Pb2SSe [Pmm2]; GGA-PBEsol; a-axis lattice constant: 4.249 Å; length of lattice vector b: 6.004 Å; c-axis lattice parameter: 4.249 Å
(010) monoclinic ZrO2 surface, 7.8 Å thick film; GGA-PBE (remark: doubtful: it includes the strain energy of another functional's geometry); surface energy per unit area: 2.27 J/m^2; vs lab value: ZrO2 (monoclinic, P21/c): mean surface energy = 2.9 J/m² (surface enthalpy, hydrated surface, averaged over facets, calorimetry on nanoparticles)
BaPbGe2 [No. 12]; GGA-PBE (remark: doubtful); average DOS within approximately ±0.4 eV of the Fermi level: 0.462 states/eV per atom
(010) MnNiP surface [No. 62], 5.2 Å thick film; GGA-PBE; surface energy per unit area: 1.67 J/m^2
Ga3Te2Se [No. 8], nanosheet, 1L; PBEsol+D3(BJ); E_vac − E_VBM: 5.15 eV
(100) TiSi surface [No. 65], 10.9 Å thick film; RPBE (remark: doubtful: the k-mesh, or the interpolation on it, may be too coarse); average DOS within approximately ±0.2 eV of the Fermi level: 0.670 states/eV per atom
TiSnSe4O12 [No. 2]; GGA-PBEsol; hole effective mass (harmonic mean over directions): 2.324 mₑ; mixing enthalpy with respect to P21/c TiSe2O6 and P21/c SnSe2O6: -0.852 meV per atom
K4ZnAsP [R3m], Li substituting for Zn, 1 in 4; GGA-PBEsol; maximum local spin moment: 0.121 Bohr magnetons
(11-20) KSn2AsBr2 surface [No. 187], 6.3 Å thick film; r²SCAN; electron affinity: 4.13 eV
Cd8Se5Te3 [No. 8], neutral vacant cadmium site (Va_Cd) (site 7 of 8), calculated in a cell of 32 atoms; r²SCAN; calculated largest eigenvalue gap in the neighborhood of the Fermi level: 1.141 eV; calculated E_LUMO − E_HOMO: 0.000 eV
In2SeS [No. 8]; PBE+D3(BJ); E_f: -0.53 eV atom⁻¹
SnSiO4 [No. 31]; HSE06@PBE; calculated E_gap: 3.89 eV